First-principles data

tetragonal Ti2N [P42/mnm], B(i), most favorable position, B surrounded by 6 Ti and 2 N atoms by r²SCAN => shortest B-Ti distance 2.03 Å, shortest B-N distance 2.57 Å, distance of B from the nearest ideal Ti site 1.78 Å